With TASK on r2SCAN geometries, we obtain for GaAlAs2 (P-4m2) doped with beryllium to 6.8×10²⁰ cm⁻³ (6.25% of the gallium sites) (ordered alloy, periodic array of neutral dopants, at the undoped r2SCAN lattice, no spin-orbit coupling) (remark: the same calculation in HSE06 missed its lab check) an optical effective mass of the undoped host at the same hole concentration in the rigid-band approximation of 0.479 m₀ and a ħω_p (unscreened, undoped host in the RBA, equal hole density) of 1.40 eV.
Calculations on the gas-phase ion-pair formation e⁻ + V(OH)(OEt)3 → V(OH)(OEt)2⁺ + OEt⁻ + e⁻ with PBE0-D3(BJ)//ωB97X-D3(BJ) (remark: not checked against measurements) yield a thermodynamic energy threshold E_thr at 0 K of 8.59 eV.
With r2SCAN+rVV10, we obtain for Y adatom on a free-standing InSe monolayer containing a single top-layer Se vacancy (at the transition state for passing through) a vertical displacement from the sheet midplane, upward positive of 1.27 Å, a net Bader charge of Y of 1.70 e, a local magnetic moment on the Y atom from Hirshfeld partitioning of 0.24 μB, a net magnetic moment (spin) of 1 μB, a r_min(Y–Se) of 2.88 Å and a r_min(Y–In) of 3.09 Å.
With PBEsol ΔSCF on r2SCAN+rVV10 geometries, we obtain for an Al atom (bonded to O and 2 C, and to N of the surface) of intact adsorbed AlMe2(OiPr) on adsorbate-free cubic-phase TaN(100) with structural distortion (coverage 0.65 per nm²) (remark: not checked against measurements; the thin slab distorts; the surface is metastable, as it has a lower form; the slab is probably too thin, so it may be 0.4 eV off) a core-level Al 2p3/2 binding-energy shift (relative to Al bonded to O and 2 C in gaseous AlMe2(OiPr), after adding the adsorbate-free surface's work function) of -2.01 eV.
With HSE, we obtain for zinc on the aluminum site near the interface of a-Al2O3 on a-InGaZn4O7 (5.1 Å into the amorphous Al2O3 from interface 2, at a site bonded to 5 O) (remark: one site in one model; a metastable level; this method missed its lab check) a thermodynamic charge-state transition energy (0/-1) measured from the valence band top of amorphous InGaZn4O7 of 1.05 eV, a (0/-1) charge transition level below the CBM of amorphous InGaZn4O7 of 1.43 eV, a thermodynamic charge-state transition energy (0/-1) measured from the valence band top of amorphous Al2O3 of 0.86 eV and a (0/-1) charge transition level below the CBM of amorphous Al2O3 of 4.58 eV.
Calculations on the S_C-N_i complex in 4H-silicon carbide (in its lowest form at each charge) with DD-r2SCAN (remark: not checked against measurements) yield a lowest principal elastic dipole moment at charge +1 and EF = Ev (positive sign: defect expands the lattice) of 9.8 eV, a middle eigenvalue of the elastic dipole tensor, charge state +1, EF at the valence band maximum (positive for lattice expansion) of 23.4 eV and a largest eigenvalue of the defect force-dipole tensor at charge +1, with the Fermi level at the valence band edge (positive when the defect expands the lattice) of 51.6 eV.
With GGA-PBEsol, we obtain for Ti on the Si site at the (111) twin boundary in MnP-type NiSi (one solute atom per 1.14 nm²) (remark: not checked against measurements; the cut leaves faces that lie above the crystal's plain ones) an effect of solute on work of separation, per solute atom, Rice-Wang (positive = cohesion-enhancing, negative = embrittling), ground-state solute site on either fracture surface of -0.29 eV.
Calculations on CH3CH(CH3)OH(ads) → CH3CH(CH3)O(ads) + H(ads) on Ru(0001) at a PhEt precoverage of 1.3 nm⁻² (1.59 nm² cell, PhEt: ethylbenzene) with optB88-vdW//rev-vdW-DF2 (remark: the same calculation in rev-vdW-DF2 missed its lab check on clean surfaces' barriers) yield a transition-state energy relative to the adsorbed reactant of 0.63 eV.
Calculations on Fe_2 cluster on α-cristobalite SiO2(101) with 4.9 single silanols per nm² (lowest form found, unreacted with the surface) with HSE06+D3(BJ)//r2SCAN+rVV10 (remark: the same calculation in r2SCAN+rVV10 missed its lab check; rests on an intact structure that is metastable against reacting with the surface) yield a per-atom dissociation energy of the supported cluster into isolated adatoms of 0.23 eV, a single-atom removal energy, referenced to an isolated adatom on the surface of 0.47 eV and a cluster binding energy per atom with respect to atoms in vacuum (> 0 if bound) of 0.81 eV.
With r2SCAN ΔSCF on r2SCAN+rVV10 geometries, we obtain for an N atom (bonded to C and Ta) of intact adsorbed Ta(NtBu)(NEt2)3 on bare (0001)-oriented β-Si3N4 surface (coverage 0.67 per nm²) (remark: its lab check passed, but had no case like this; the surface is metastable, as it has a lower form) a binding energy Eb of the nitrogen 1s level with respect to the vacuum level of the surface without adsorbates (calibrated to one measured line) of 403.04 eV, a binding energy offset of the nitrogen 1s photoemission peak from the substrate's own peak of 0.40 eV, a N 1s BE shift from the substrate line (initial-state part only) of 0.89 eV and a N 1s final-state shift vs. the substrate line of -0.49 eV.
Calculations on a surface Si atom (bonded to 2 O and N, and to C of the adsorbate; 1.7 Å below the adsorbate-free surface's top heavy atom) beside reacted CO (turned into CH2NO (with NH2 from the slab, on Si)) on a-Si2N2O with 1.7 NH2/nm², 3.4 OH/nm² and 3.4 NH/nm² (coverage 0.85 per nm²) with HSE06 ΔSCF on r2SCAN+rVV10 geometries (remark: its lab check passed, but had no case like this; one small patch, and a learned potential made the glass; the surface is metastable, as it has a lower form; other products may be lower) yield a binding energy Eb of the silicon 2p3/2 level with respect to the vacuum level of the surface without adsorbates (calibrated to one measured line) of 106.94 eV and a binding energy offset of the silicon 2p3/2 photoemission peak from the substrate's own peak of 0.24 eV.
Calculations on a Zn atom (neighbours O at 1.94, 1.99 and 2.02 Å; H at 1.58 Å; nearest metal In at 2.95 Å; 1.58 Å from the defect) at an O vacancy holding one H (charge 0; as H on metal; the missing O was bonded to 2 In and 2 Zn; nearest metals In at 1.7 Å, In at 2.1 Å, Zn at 2.5 Å, Zn at 2.7 Å and Zn at 2.9 Å) in amorphous In-Ga-Zn oxide (In:Ga:Zn = 5:1:6) with HSE06 on r2SCAN geometries (remark: not checked against measurements; a learned potential made the glass; it may ionize in a larger cell; the isotropic part lacks core polarization; this form is never the stable one in HSE06) yield a Fermi contact term a_iso for ⁶⁷Zn of 65.6 MHz, a principal ⁶⁷Zn HFCC (smallest in magnitude) of 62.8 MHz, an intermediate-magnitude principal value of the ⁶⁷Zn hyperfine tensor of 63.0 MHz and a largest-magnitude principal value of the ⁶⁷Zn hyperfine tensor of 71.0 MHz.
With ωB97M-V//r2SCAN+rVV10, we obtain for the reaction Zr* + 4 F* + 4 Ga(NMe2)3(g) → Zr vacancy + Zr(NMe2)4(g) + 4 GaF(NMe2)2(g) at a top Zr atom (originally bonded to 6 F) on (-111) face of β-ZrF4 (1.80 nm² cell) (remark: r2SCAN+rVV10 missed its lab check on which materials etch) a ΔE_rxn per atom removed (overall reaction) of 4.88 eV.
Calculations on Ir on La's site in hexagonal La2O3 (P-3m1) with r²SCAN (remark: the spin is unsure) yield a no. of unpaired e⁻ (charge +4) of 2, a no. of unpaired e⁻ (charge +3) of 3, a no. of unpaired e⁻ (charge +2) of 2, a no. of unpaired e⁻ (charge +1) of 3, a no. of unpaired e⁻ (charge 0) of 2 and a no. of unpaired e⁻ (charge -1) of 1.
Calculations on the ligand transfer F* + SiHCl(CH3)2 → Cl* + SiHF(CH3)2, which hands Cl to a top Y atom (originally bonded to 3 O and 3 F) on fluorinated bixbyite Y2O3(111), with 3.1 F per nm² (1.94 nm² cell) with rev-vdW-DF2//r2SCAN+rVV10 (remark: r2SCAN+rVV10 missed its lab check on barriers) yield an ETS − E_separated reactants of 0.47 eV and an ETS − E_products(ads) of 1.46 eV.
Calculations on an O atom (bonded to 1 Ga and 3 Zn; 3.02 Å from the defect) at an O vacancy holding one H (charge +1; as H on metal; the missing O was bonded to 1 Ga and 2 Zn; nearest metals Ga at 1.7 Å, Zn at 1.9 Å, Zn at 2.1 Å, Ga at 3.2 Å and Zn at 3.2 Å) in a-Ga-Zn-O (cation ratio Ga:Zn = 1:5) with HSE06 on r2SCAN geometries (remark: such values missed their lab check; a learned potential made the glass) yield an oxygen-17 quadrupolar coupling C_Q of 3.31 MHz.
With GGA-PBEsol, we obtain for the band of the less bonded S-H stretch of hydrogen-bonded SH2 bonded to Zn (one mode per cell) at the reacting site before the step S-H* + SiMe3(NMe2) → S-SiMe3* + HNMe2 on zinc-blende ZnS(110) with 1 ML of H2S (one per surface Zn), one-third dissociated into SH and H (1.2 nm² cell) (remark: not checked against measurements) an absolute IR intensity A per cell (E-field perpendicular to the surface) of 6.4 km/mol.
Calculations on a substrate-free Hf0.5Zr0.5O2 film 6 cation layers thick, cut parallel to the (001) plane of the monoclinic P21/c crystal (Hf and Zr in alternate planes, 2×1 cell, bare, doped with 1 La for Hf and 1 F for O per 53 Å² cell, dopants in the outermost cation layer at the face with the lower vacuum level before doping) with r2SCAN on r2SCAN+rVV10 geometries (remark: the same calculation in r2SCAN+rVV10 missed its lab check) yield an E_seg vs. slab center (negative favors segregation) of -2.270 eV per La.
Calculations on the Si_Al-Vac_N complex in wurtzite aluminum nitride (net spin 0 μB at charge 0 and 1 μB at charge -1) with HISS (remark: from an extrapolated curve; such barriers missed their lab check, and real ones can be far lower) yield a classical barrier for electron capture at charge state 0 (configuration-coordinate diagram) of 0.05 eV.
Calculations on an O atom (neighbours Ga at 1.94 Å (which has 5 O), Zn at 2.04 Å (4 O), Zn at 2.13 Å (4 O), In at 2.16 Å (4 O); 2.65 Å from the defect) at an O vacancy (charge 0; the missing O was bonded to 3 In and 1 Zn; nearest metals In at 1.8 Å, In at 2.0 Å, Zn at 2.1 Å, In at 2.6 Å and Ga at 3.3 Å) in amorphous 2:1:1 indium-gallium-zinc oxide with r2SCAN with half a core hole (remark: such values missed their lab check; a learned potential made the glass) yield an oxygen K-edge absorption threshold shift ΔE relative to the same atom in the absence of the defect of -0.60 eV and a change in oxygen K-edge X-ray absorption centroid energy from that of the same atom without the defect of -0.34 eV.
With TASK, we obtain for an H interstitial near the interface of pseudomorphic Al0.5Ga0.5N with GaN(0001) (6.3 Å into the Al0.5Ga0.5N from interface 1, the Ga face, (0001), of GaN against Al0.5Ga0.5N, bonded to 1 Ga + 1 N at charge +1, bonded to 2 Al + 1 Ga at charge -1) (remark: one site in one model; its depth differs with its charge; the same calculation in HSE06 missed its lab check) an ε(+1/-1) − E_VBM, GaN of 2.37 eV.
With r²SCAN, we obtain for a Ga atom (with a share of the trapped electrons; neighbours O at 1.84, 1.91 and 2.00 Å; nearest metal Ga at 2.52 Å; 1.21 Å from the defect) at an O vacancy (charge 0; the missing O was bonded to 2 Ga and 1 Zn; nearest metals Ga at 1.2 Å, Ga at 1.6 Å, Zn at 2.5 Å, Ga at 3.1 Å and Ga at 3.3 Å) in a-Ga-Zn-O (cation ratio Ga:Zn = 5:1) (remark: a learned potential made the glass) a ns(defect) − ns(no defect) within the same atom's sphere of 0.12.
Calculations on Bi migration by the vacancy mechanism in V2AlC (P63/mmc) (on Al's site, paired with a vacancy of Al) with r²SCAN (remark: not checked against measurements; may not be converged with the cell's size) yield a vacancy–solute binding energy, positive for attraction of 0.70 eV.
With ωB97M-V/SMD//B3LYP-D4 with no outer waters, we obtain for the aqueous conversion of [Pb(C2H4NO2)2] (distorted seesaw, singlet, ligand bound by 2 amine N and 2 carboxyl O) to [Pb(C2H4NO2)2(H2O)] (square pyramidal, singlet, ligand bound by 2 amine N and 2 carboxyl O) (balanced by liquid water; ligand, in any protonation state: glycinate) (remark: not checked against measurements) a standard Gibbs energy change at 25 °C of 15.8 kJ/mol.
With HSE06 on r2SCAN geometries, we obtain for an O atom (neighbours In at 2.14 Å (which has 5 O), In at 2.23 Å (6 O), In at 2.30 Å (6 O), In at 2.33 Å (4 O); 2.84 Å from the defect) at an O vacancy with one H 3.3 Å away (charge 0; as H on metal; the missing O was bonded to 1 In and 2 Zn; the metals nearest to the vacant site are In at 2.0 Å, In at 2.0 Å, In at 2.6 Å, In at 2.7 Å and In at 3.8 Å) in a-In-Zn-O (cation ratio In:Zn = 2:1) (remark: a learned potential made the glass; it may ionize in a larger cell; this form is never the stable one in HSE06) a s-like net spin within the atom's PAW radius of 0.006 electrons and a l = 1 projected spin population in the atom's PAW augmentation sphere of 0.045 electrons.
With HSE, we obtain for calcium and tungsten co-doped Hf0.5Zr0.5O2, monoclinic P21/c polymorph, 3.12% and 3.12% of cation sites respectively (stress-free, one quasi-random Hf15Zr15CaWO64 cell) (remark: not checked against measurements) a smallest of the three pseudocubic lattice parameters of 5.145 Å, a middle pseudocubic lattice parameter of 5.186 Å and a largest of the three pseudocubic cell lengths of 5.317 Å.
Calculations on the reaction Ru(tmm)* → Ru* + tmm* on Al/Ru-terminated RuAl(110) (tmm: trimethylenemethane) with rev-vdW-DF2 (remark: this method puts whole depositions too far uphill) yield a reaction energy at infinite separation of the adsorbed species of 0.38 eV.
With HSE, we obtain for an Ag_Si center in zircon-type ZrSiO4 (remark: not converged with the cell's size; less sure for a partly filled d or f shell; a charge may not be stable; the carriers may be the host's own; the host's gap may be too narrow) a (3+/2+) triple donor level above the valence band of 0.18 eV and a (3+/2+) triple donor level below the conduction band of 6.27 eV.
Calculations on thermal ALD of Cu on Cu(111) from [Cu(iPr-amd)]2, then N2O (doses: 10 Pa for 2 s then 100 Pa for 10 s, with 5 s purges, iPr-amd: N,N'-diisopropylacetamidinate) with a mean-field microkinetic model on rev-vdW-DF2 (worse than guessing on published processes) (remark: this model missed its lab check; the precursor already loosens a ligand as it lands; the model has no sink for the precursor's carbon, so any that stays limits growth; saturation is unsure, as dense layers rebuild the surface; unlimited, CVD-like growth from an endless supply of gas, with solid C favoured) yield a net GPC (Cu, 300 °C) of 3600 atoms/nm² and a net GPC (Cu, 400 °C) of 16000 atoms/nm².
Calculations on the etch step *Ga + *OH + HBr(g) → *Ga-Br + H2O(g) (HBr turning OH into H2O) on GaN(0001), with OH on three in four of the top Ga atoms and H2O on the rest (1.05 nm² cell) with ωB97M-V//r2SCAN+rVV10 (remark: not checked against measurements; a higher saddle may lie on the way; other bonds change too; the polar slab has an unscreened field; the saddle covers only a later part of the step; the saddle may be that of another motion; the surface is metastable, as it has a lower form) yield a barrier height measured from the initial state of the reaction path of 0.19 eV and an ETS − E_separated reactants of -0.47 eV.
Calculations on the aqueous oxidation of the Si-H bond in SiH3-H by H2O2 with HCl (3 further explicit waters, etchant at 1 mol/L, its parts already together, one-step oxidation) with r2SCAN-D4/SMD//B3LYP-D4 (remark: this method missed its lab check; the change with temperature is unreliable; another saddle is lower in this method) yield a log10 of the pseudo-first-order Eyring rate constant per bond in s⁻¹ at 80 °C and 1 mol/L preassociated etchant of -4.3.
With RPBE, we obtain for zirconia (Pca21, #29) (polar orthorhombic structure, axes b < c < a, in tension along [100], other stresses relaxed) a true tensile stress at 1% strain of 1.58 GPa, a true tensile stress at 1.38% strain of 1.98 GPa, a true tensile stress at 1.75% strain of 2.24 GPa and a true tensile stress at 2.1% strain of 2.28 GPa.